Computed values

1. Pb₄Ge₃Sn (Cmm2): r2SCAN mean density of states in a window of roughly ±0.2 eV centred on EF 0.234 states/eV per atom
2. scandium bismuth telluride (Sc₅Bi₄Te) (I4/mmm): PBEsol mean density of states in a window of roughly ±0.2 eV centred on EF 0.318 states/eV per atom
3. CdTi2Mo (P4/mmm): PBEsol mean density of states in a window of roughly ±0.2 eV centred on EF 0.923 states/eV per atom, ⟨vF⟩ 3.051 10⁵ m/s, G_VRH 41.80 GPa, Young's modulus (Voigt–Reuss–Hill average) 113.3 GPa, elastic constant C11 223.5 GPa, elastic constant C12 111.2 GPa
4. barium manganese nickel phosphide (BaMnNiP₂) (I4̄m2), +1.5% shear, axes [001] and [100]: PBEsol mean density of states in a window of roughly ±0.2 eV centred on EF 0.520 states/eV per atom, strain-induced change in total energy 0.693 meV per atom, tangential stress 0.847 GPa